With r2SCAN+D3(BJ)+SOC, we obtain for Ta3V4Sn (space group P4/mmm) a density of states within about 0.4 eV of the Fermi energy of 1.065 states/eV per atom.
With DFT-PBEsol, we obtain for a neutral Al interstitial in Al₂CaSi₂ (space group No. 194) (periodic cell with 30 atoms) a density of states within about 0.4 eV of the Fermi energy of 0.236 states/eV per atom.
With DFT-HSE06, we obtain for Sc substituting for Ge in Ti5Ge3 (space group P63/mcm) (1 in 12) a density of states within about 0.4 eV of the Fermi energy of 0.492 states/eV per atom.
With DFT-r2SCAN, we obtain for a neutral Ga vacancy in rock-salt gallium phosphide (space group No. 225) (periodic cell with 32 atoms) a density of states within about 0.4 eV of the Fermi energy of 0.444 states/eV per atom.
With DFT-HSE06, we obtain for a substitutional B impurity at the N site in InZr₃N₂ (space group No. 194) (1-in-12 replacement) a density of states within about 0.4 eV of the Fermi energy of 0.369 states/eV per atom.
With r2SCAN+D3(BJ), we obtain for a neutral Al vacancy (5-fold site) in Al₂AgMgSr (space group No. 44) (periodic cell with 25 atoms) a density of states within about 0.4 eV of the Fermi energy of 0.483 states/eV per atom.
With r2SCAN+SOC, we obtain for PdSbF6 (space group Fm-3m) a density of states within about 0.4 eV of the Fermi energy of 0.497 states/eV per atom.
With DFT-r2SCAN, we obtain for Ta substituting for Nb (site 1 of 2) in HfNb3C4 (space group Cmmm) (1 in 12) a density of states within about 0.4 eV of the Fermi energy of 0.317 states/eV per atom.
With DFT (LDA), we obtain for a neutral Si vacancy (14-fold site) in MoHfSi₄ (space group No. 123) (periodic cell with 24 atoms) a density of states within about 0.4 eV of the Fermi energy of 0.456 states/eV per atom.
With DFT-PBEsol, we obtain for a substitutional Cu impurity at the Ni site in Ni₃NbSe₄ (space group No. 215) (1-in-12 replacement) (remark: doubtful: the moment doesn't fit the electron count, so bands are partly filled on this k-mesh) a density of states within about 0.4 eV of the Fermi energy of 0.837 states/eV per atom, a spin polarisation in the vicinity of the Fermi level of -3.10 %, a total magnetization of the cell of 2.244 μ_B and a largest atomic spin magnetic moment of 0.157 μ_B.
With DFT-HSE06, we obtain for Hf₂SrN₃ (space group No. 12) a density of states within about 0.4 eV of the Fermi energy of 0.217 states/eV per atom.
Calculations on a substitutional Se impurity at the P site in Pd₃Ba₈P (space group No. 166) (1-in-4 replacement) with DFT-PBEsol yield a density of states within about 0.4 eV of the Fermi energy of 0.794 states/eV per atom.
With DFT (LDA), we obtain for Pt₃S₃TeSe₂ (space group No. 8) a density of states within about 0.4 eV of the Fermi energy of 0.221 states/eV per atom.
Calculations on a substitutional Mn impurity at the Ta site in AlTa₂C MAX phase (1-in-16 replacement) with rMS-RPBEl (remark: doubtful: the run may have ended in a false, metastable or unconverged electronic or spin state) yield a density of states within about 0.4 eV of the Fermi energy of 0.383 states/eV per atom, a total magnetization of the cell of 0.001 μ_B and a largest atomic spin magnetic moment of 0.000 μ_B.
With rMS-RPBEl, we obtain for a neutral Al interstitial in AlAgZr₂ (space group No. 123) (periodic cell with 32 atoms) a density of states within about 0.4 eV of the Fermi energy of 0.705 states/eV per atom.
With DFT-PBEsol, we obtain for a neutral Y interstitial in Y6Bi2Sb3Te (space group C2/m) (36-atom cell) a density of states within about 0.4 eV of the Fermi energy of 0.379 states/eV per atom.
With TPSS, we obtain for a neutral Bi vacancy in Bi₂Ti₆As (space group No. 157) (periodic cell with 27 atoms) a density of states within about 0.4 eV of the Fermi energy of 1.007 states/eV per atom.
With optB88-vdW, we obtain for Ga₄Au₃PdY₂ (space group No. 115) a density of states within about 0.4 eV of the Fermi energy of 0.479 states/eV per atom.
With AM05, we obtain for a substitutional Sr impurity at the Rh site in Rh₃W (space group No. 194) (doped with 16.7% strontium) a density of states within about 0.4 eV of the Fermi energy of 0.718 states/eV per atom.
Calculations on Cu₇Ge (space group No. 71) with DFT-HSE06 yield a density of states within about 0.4 eV of the Fermi energy of 0.209 states/eV per atom.
Calculations on a substitutional Si impurity at the Ge site in Fe₆BGe₂ (space group No. 189) (1-in-6 replacement) with DFT-HSE06 yield a density of states within about 0.4 eV of the Fermi energy of 0.312 states/eV per atom, a spin polarisation in the vicinity of the Fermi level of -25.45 %, a total magnetization of the cell of 44.87 μ_B and a largest atomic spin magnetic moment of 2.830 μ_B.
Calculations on Ni₁₁YSi (space group No. 12) with DFT-r2SCAN yield a density of states within about 0.4 eV of the Fermi energy of 0.996 states/eV per atom, a spin polarisation in the vicinity of the Fermi level of -57.56 % and a largest atomic spin magnetic moment of 0.660 μ_B.
With DFT-PBEsol, we obtain for a substitutional N impurity at the O site in SnGdO (space group No. 129) (1-in-8 replacement) a density of states within about 0.4 eV of the Fermi energy of 0.289 states/eV per atom, a spin polarisation in the vicinity of the Fermi level of 3.40 %, a total magnetization of the cell of 55.73 μ_B and a largest atomic spin magnetic moment of 6.824 μ_B.
Calculations on IrNb₃Ru₆Cu₆ (space group No. 156) with DFT-r2SCAN yield a density of states within about 0.4 eV of the Fermi energy of 0.648 states/eV per atom and a Cu₃Ru₃Ir₂–Cu₃Ru₃Nb₂ mixing energy (P3̄m1 endmembers as reference) of 24.36 meV per atom.
With DFT-r2SCAN, we obtain for Pt₃Ba₂ (space group No. 15) a density of states within about 0.4 eV of the Fermi energy of 0.343 states/eV per atom.
Calculations on neutral antisite Ag on the Au sublattice in AgAu₂Pd₅ (space group No. 55) (periodic cell with 32 atoms) with WC yield a density of states within about 0.4 eV of the Fermi energy of 1.077 states/eV per atom.
Calculations on AgTl₄RbO₂S (space group No. 123) with MS0 yield a density of states within about 0.4 eV of the Fermi energy of 0.155 states/eV per atom.
With TPSS, we obtain for a neutral In vacancy in InFe₄Ta (space group No. 216) (periodic cell with 24 atoms) a density of states within about 0.4 eV of the Fermi energy of 0.808 states/eV per atom, a spin polarisation in the vicinity of the Fermi level of -2.00 %, a total magnetization of the cell of 26.73 μ_B and a largest atomic spin magnetic moment of 2.023 μ_B.
With DFT (LDA), we obtain for a substitutional Sn impurity at the In site (5-fold site) in In₃GeO₆ (space group No. 36) (1-in-12 replacement) a density of states within about 0.4 eV of the Fermi energy of 0.093 states/eV per atom.
Calculations on Pt substituting for Zr in 1T-ZrTe2 (space group P-3m1) (1 in 9) with r2SCAN+rVV10 (remark: doubtful) yield a density of states within about 0.4 eV of the Fermi energy of 0.271 states/eV per atom.
With WC, we obtain for CaCu2Zn2 (space group I4/mmm) a density of states within about 0.4 eV of the Fermi energy of 0.438 states/eV per atom.
Calculations on LaMn2BSi2 (space group P4/mmm) with DFT-r2SCAN yield a density of states within about 0.4 eV of the Fermi energy of 0.404 states/eV per atom, a spin polarisation in the vicinity of the Fermi level of -7.30 % and a largest atomic spin magnetic moment of 2.566 μ_B.